Calculated properties

## diamond cubic Si, H–Au defect pair (H_i–Au_Si), charge 0, spin 1, about Cs symmetry, nucleus: Si with 4 Si at 2.36 Å, 5.97 Å from the atom with the most spin, mean of 2 alike
DD-PBE0 on HSE06 geometries results
remark: the ground state is unsure
net unpaired spin inside the atomic Voronoi polyhedron: 0.035 electrons

## 4H-SiC [P63mc], N–F defect pair (N_i–F_C), 4H polytype, charge +1, spin 1/2, on the hexagonal site of C, about Cs symmetry, nucleus: Si with 1 N at 1.78 Å and 3 C at 1.86 to 1.87 Å, 1.78 Å from the atom with the most spin
HSE06 results
remark: a lower, rearranged state exists
net unpaired spin inside the atomic Voronoi polyhedron: 0.000 electrons
s-projected spin magnetization within the atom's PAW sphere: -0.003 electrons
p-orbital spin population in the atom's PAW sphere: -0.010 electrons
atomic d spin population ρ_d (PAW sphere): 0.010 electrons

## β-Si3N4, H–P defect pair (H_i–P_Si), charge +1, spin 1/2, about C1 symmetry, nucleus: Si with 4 N at 1.72 to 1.78 Å, 2.7 Å from the atom with the most spin, mean of 2 alike
PBEsol on HSE06 geometries results
remark: this charge is never the stable one
net unpaired spin inside the atomic Voronoi polyhedron: 0.000 electrons

## alpha-quartz SiO2, Si-site Os, charge +1, spin 1/2, about C2 symmetry, nucleus: Si with 4 O at 1.59 to 1.67 Å, 3.15 Å from the atom with the most spin, mean of 2 alike
PBEsol on HSE06 geometries results
net unpaired spin inside the atomic Voronoi polyhedron: 0.007 electrons